With HSE06 hybrid DFT, we obtain for Sn at the Si position in β-Si₃N₄ (charge -1, spin 1/2, about Cs symmetry, nucleus: N with 2 Si at 1.68 Å and 1 Sn at 2.03 Å, 2.03 Å from the atom with the most spin) (remark: this charge is never the stable one) an isotropic ¹⁴N hyperfine coupling a of 55.5 MHz, an axial ¹⁴N hyperfine coupling b (A∥ = a + 2b) of 8.52 MHz, a quadrupole coupling eQVzz/h of ¹⁴N of -1.80 MHz, a field-gradient asymmetry η of 0.39, a net spin on the atom (in its Voronoi cell) of 0.164 electrons and a net s spin on the atom (in its PAW sphere) of 0.019 electrons.
Calculations on Ni at the Ga position in wurtzite GaN in P6₃mc (charge 0, spin 3/2, about C3v symmetry, nucleus: N with 1 Ni at 1.95 Å and 3 Ga at 1.95 Å, 1.95 Å from the atom with the most spin, mean of 4 alike) with PBEsol on HSE06 geometries yield an isotropic ¹⁴N hyperfine coupling a of 8.64 MHz, an axial ¹⁴N hyperfine coupling b (A∥ = a + 2b) of 2.64 MHz, a quadrupole coupling eQVzz/h of ¹⁴N of 0.19 MHz and a net spin on the atom (in its Voronoi cell) of 0.239 electrons.